Calculations on the (1 1 0) surface plane of inverse perovskite Ba3PbO with r²SCAN yield a work function Φ of 1.63 eV.
Calculations on BeGeN2 (Pmc21, no. 26) with an optimally tuned hybrid (PBE-based, with a spin-orbit correction) yield a calculated smallest vertical gap minus fundamental gap at the optimally tuned hybrid level of 0.00 eV.
Calculations on zinc-blende vanadium arsenide with r2SCAN+rVV10 yield a formation energy per atom of -0.10 eV atom⁻¹.
With r2SCAN+U, we obtain for CdNi2TeO6 (R3, no. 146) a bulk modulus of 163 GPa.
With r2SCAN+rVV10, we obtain for Ti4N3 (P63mc, no. 186) a Wulff shape elongation of 1.11, an equilibrium crystal shape (ECS) flatness of 1, a Wulff area fraction of the main facet family of 38 %, a surface energy weighted by Wulff facet area fractions of 2.476 J m-2, an energy of formation for a particle 5 nanometres in size of -1.585 eV atom⁻¹ and an ECS sphericity of 0.93.
Calculations on the Li interstitial (Li_{i}) in Ca2Zr3O8 (C2/m, no. 12) with r²SCAN (remark: may include the filling of a band) yield an E_bind (single Li interstitial) of -0.43 eV and an insertion voltage for a single Li atom of -0.43 V.
With r²SCAN, we obtain for the (105) surface of La2BiO2 (I4/mmm) (remark: perhaps lowered by a distortion) a surface energy of 0.81 J m-2.
Calculations on the (10-10) surface plane of α-platinum dioxide (P63mc, no. 186) with r2SCAN+rVV10 yield a surface energy of 2.31 J m-2.
Calculations on HT-TiPtGe (Pnma) (no spin) with r²SCAN yield a calculated energy band gap of 0.00 eV.
With r²SCAN, we obtain for Ag8Hg3Ge4MoO16 (C2, no. 5) a formation energy per atom of -0.86 eV atom⁻¹.
Calculations on the (1 0 1) surface plane of ScRhSb (Pnma, no. 62) with r²SCAN yield a surface energy of 0.99 J m-2.
Calculations on Rb3Br2Cl (I4/mmm, no. 139) with r2SCAN+rVV10 yield a bulk modulus of 16 GPa.
Calculations on AgIn2SbTe2 (I-4m2, no. 119) (temperature: 300, bands: hse06, doping: 20) with Boltzmann transport at a constant relaxation time (r2SCAN's bands fitted to HSE06's, with spin-orbit coupling) yield a maximum p-type power factor at room temperature (τ = 10 fs) of 4.7 μW/(cm K²), a p-type PF_max (best axis, 300 K, τ = 10 fs) of 4.9 μW/(cm K²) and a p-type power factor anisotropy at room temperature (best-axis peak over worst-axis value at the same doping) of 1.1.
Calculations on the O interstitial (O_{i}) in Ti4MoIr3 (I4/mmm, no. 139) with r²SCAN yield a partial atomic volume of a single added O atom of 8.7 Å^3 and a M_tot(host cell + one O atom) − M_tot(host cell) of 0.00 μB.
With HSE06+D3, we obtain for Ca5Al2Sb6 (Pbam) a net spin moment of 0.00 μ_B/atom.
With r²SCAN, we obtain for the (0 2 1) surface plane of α-VIr a work function Φ of 4.87 eV.
In experiments on ZnSnAs2 (I-42d), the formation enthalpy is -58.6 kJ/mol. Calculations on ZnSnAs2 (zinc tin arsenide) (P-4m2, no. 115) with r2SCAN+rVV10 yield a formation energy per atom of -0.25 eV atom⁻¹.
Calculations on O3-type sodium chromite with r2SCAN+rVV10 yield a net spin moment of 0.00 μ_B/atom.
Calculations on Pd5Pt4 (I4/mmm) with r²SCAN yield a net spin moment of 0.00 μ_B/atom.
With the study of a defect (r2SCAN+rVV10, against HSE06's band edges, with one trapped carrier's self-interaction removed), we obtain for In-site Na (NaIn) in zinc-blende indium phosphide (F-43m, no. 216) a mid-gap defect formation energy in the most favourable chemical-potential limit of 2.43 eV.
With r²SCAN, we obtain for the (2 1 3) surface plane of WCr2 (I4/mmm, no. 139) a work function Φ of 4.14 eV.
Calculations on C4O2S4 (P21/c, no. 14) with r2SCAN+rVV10 yield a calculated energy band gap of 2.66 eV.
Calculations on NaAuIn2 (Cmcm) with r²SCAN yield a net spin moment of 0.00 μ_B/atom.
Calculations on CeZnSbO (P4/nmm, no. 129) with r2SCAN+rVV10 (remark: the magnetic order is undecided) yield a maximum local magnetic moment of 0.92 μB, a J_s of 0.14 T, a magnitude of the spin polarization at the Fermi level of 83 % and an E(lowest non-FM order) − E(FM) of 3 meV per magnetic atom.